Computed values

| Crystal | Symmetry | Functional | Result |
|---|---|---|---|
| FrYZnTe₃ | Cmcm, #63 | r2SCAN+rVV10 | E_hull 0.0 meV/atom; ρ_calc 5.78 g cm⁻³; formation energy per atom including spin-orbit coupling -1.285 eV atom⁻¹ |
| LiTaS3 | C2/m | r2SCAN | m_h* (∥ b) 0.69 m₀; hole band mass in a direction inclined at 9° to [100] 0.75 m₀; hole effective mass m_h* at 9° from the (001) normal 0.94 m₀ |
| La2Co15Cu2 | R-3m | r2SCAN | intraband plasma frequency 3.10 eV; root-mean-square Fermi velocity 2.60 ×10⁵ m/s; electrical resistivity times electron MFP 18.5 ×10⁻¹⁶ Ω m²; smallest intraband plasma frequency 3.05 eV; largest principal plasma frequency 3.13 eV; resistivity × MFP along the best axis 18.1 ×10⁻¹⁶ Ω m² |
| Am₂GeMoO₈ | I4̄, #82 | r2SCAN | m_e* 2.40 m₀ |